HSE gives the neutral point defect O_i in Al1 La1 Zn1 [Pnma, no. 62] (24-atom supercell, referenced to the pure elements) (remark: doubtful: it includes the strain energy of another functional's geometry) a defect formation enthalpy ΔHf of -4.1 eV.

r²SCAN gives the neutral point defect Zr_i in Ga1 Si1 Zr4 [I422, no. 97] (24-atom supercell, referenced to the pure elements) a defect formation enthalpy ΔHf of 5.0 eV.